{"formula": "Si(100)-(2×1), with one Cl on each dimer atom versus methylated amorphous SiO2 (a model of SiOCH), with 2.8 Si-CH3 and 1.4 OH per nm²", "case": "initial uptake of tricarbonyl(2,3-dimethylbutadiene)ruthenium with no inhibitor, gas-phase precursor at a pressure of 10 Pa", "xc": "transition-state theory on rev-vdW-DF2//r2SCAN+rVV10 (no better than guessing on published processes)", "remark": "this method missed its lab check on sticking probabilities; first steps on ideal surfaces, not a film's selectivity; one patch of a glass that a learned potential made; the slab may have a lower form; this approach missed its lab check on selectivity; uptake on Cl-terminated Si may be too low; uptake on SiOCH may be too low", "log10(uptake rate on Cl-terminated Si / uptake rate on SiOCH) at 150 °C": -6.5}